DFT results

| Crystal | Symmetry | Theory | Remark | Average distance from the Mn site to the atoms in its nearest-neighbour shell [angstrom] |
|---|---|---|---|---|
| NaHMn2O5 | Cm, monoclinic | DFT (PBE) | not the ground state | 1.919 |